DFT results

a thermal average over PBEsol's bands (fitted to HSE06's, with spin-orbit coupling) gives HfI$_{2}$ (space group P6$_{3}$/mmc) (carriers: holes) a HSE06 hole conductivity mass m*$_{cond}$ of 0.380 m₀. a thermal average over PBEsol's bands (fitted to HSE06's, with spin-orbit coupling) gives 2H β-gallium monoselenide (carriers: holes) a HSE06 hole conductivity mass m*$_{cond}$ of 0.416 m₀. a thermal average over PBEsol's bands (fitted to HSE06's, with spin-orbit coupling) predicts that 3R-copper indium oxide (carriers: holes) has a HSE06 hole conductivity mass m*$_{cond}$ of 2.455 m₀. a thermal average over PBEsol's bands (fitted to HSE06's, with spin-orbit coupling) gives GaAlN2 (space group Pmc21) (carriers: holes) a HSE06 hole conductivity mass m*$_{cond}$ of 1.759 m₀. a thermal average over PBEsol's bands (fitted to HSE06's, with spin-orbit coupling) predicts that ZrBr2 (space group P63/mmc) (carriers: holes) has a HSE06 hole conductivity mass m*$_{cond}$ of 0.583 m₀. a thermal average over PBEsol's bands (fitted to HSE06's, with spin-orbit coupling) predicts that AgAlTe2 (space group P-4m2) (carriers: holes) has a HSE06 hole conductivity mass m*$_{cond}$ of 0.432 m₀. a thermal average over PBEsol's bands (fitted to HSE06's, with spin-orbit coupling) gives Be$_{3}$ZnSe$_{4}$ (space group Pmm2) (carriers: holes) a HSE06 hole conductivity mass m*$_{cond}$ of 0.568 m₀. a thermal average over PBEsol's bands (fitted to HSE06's, with spin-orbit coupling) predicts that zinc-blende cadmium(II) selenide (space group F$\bar{4}$3m) (carriers: holes) has a HSE06 hole conductivity mass m*$_{cond}$ of 0.766 m₀. a thermal average over PBEsol's bands (fitted to HSE06's, with spin-orbit coupling) gives tungsten(IV) selenide (WSe$_{2}$) (space group P6$_{3}$/mmc) a HSE06 hole conductivity mass m*$_{cond}$ of 0.653 m₀. a thermal average over PBEsol's bands (fitted to HSE06's) gives beta-divanadium pentoxide a HSE06 hole conductivity mass m*$_{cond}$ of 3.765 m₀. a thermal average over PBEsol's bands (fitted to HSE06's) gives ordered W$_{0.5}$Mo$_{0.5}$S$_{2}$ (space group P$\bar{6}$m2) (carriers: holes) a HSE06 hole conductivity mass m*$_{cond}$ of 0.620 m₀. a thermal average over PBEsol's bands (fitted to HSE06's, with spin-orbit coupling) gives chalcopyrite CuBSe$_{2}$ a HSE06 hole conductivity mass m*$_{cond}$ of 0.487 m₀. a thermal average over PBEsol's bands (fitted to HSE06's, with spin-orbit coupling) predicts that SnHgSrBa (space group P4/nmm) (carriers: holes) has a HSE06 hole conductivity mass m*$_{cond}$ of 0.208 m₀. a thermal average over PBEsol's bands (fitted to HSE06's, with spin-orbit coupling) predicts that chalcopyrite beryllium silicon nitride (carriers: holes) has a HSE06 hole conductivity mass m*$_{cond}$ of 1.098 m₀. a thermal average over PBEsol's bands (fitted to HSE06's, with spin-orbit coupling) gives AuRbS (space group Cmcm) (carriers: holes) a HSE06 hole conductivity mass m*$_{cond}$ of 1.121 m₀. a thermal average over PBEsol's bands (fitted to HSE06's) predicts that Sn$_{2}$Rb$_{2}$O$_{3}$ (space group Pmmn) has a HSE06 hole conductivity mass m*$_{cond}$ of 0.311 m₀. a thermal average over PBEsol's bands (fitted to HSE06's, with spin-orbit coupling) gives NiScAs (space group F$\bar{4}$3m) (carriers: holes) a HSE06 hole conductivity mass m*$_{cond}$ of 0.358 m₀. a thermal average over PBEsol's bands (fitted to HSE06's, with spin-orbit coupling) gives sulvanite-type copper tantalum telluride (carriers: holes) a HSE06 hole conductivity mass m*$_{cond}$ of 0.446 m₀. a thermal average over PBEsol's bands (fitted to HSE06's, with spin-orbit coupling) gives AlGa$_{3}$TeSe$_{3}$ (space group P3m1) (carriers: holes) a HSE06 hole conductivity mass m*$_{cond}$ of 0.291 m₀. a thermal average over PBEsol's bands (fitted to HSE06's) predicts that molybdenum(IV) selenide (MoSe$_{2}$) (space group P6$_{3}$/mmc) (carriers: holes) has a HSE06 hole conductivity mass m*$_{cond}$ of 0.785 m₀. a thermal average over PBEsol's bands (fitted to HSE06's, with spin-orbit coupling) predicts that HgCd2BeTe4 (space group I-42m) has a HSE06 hole conductivity mass m*$_{cond}$ of 0.543 m₀. a thermal average over PBEsol's bands (fitted to HSE06's) predicts that VBO$_{4}$ (space group I4$_{1}$/amd) (carriers: holes) has a HSE06 hole conductivity mass m*$_{cond}$ of 1.917 m₀. a thermal average over PBEsol's bands (fitted to HSE06's, with spin-orbit coupling) predicts that aluminium antimonide (AlSb) (carriers: holes) has a HSE06 hole conductivity mass m*$_{cond}$ of 0.391 m₀. a thermal average over PBEsol's bands (fitted to HSE06's) predicts that OsRuSi$_{4}$ (space group Cmce) (carriers: holes) has a HSE06 hole conductivity mass m*$_{cond}$ of 0.211 m₀.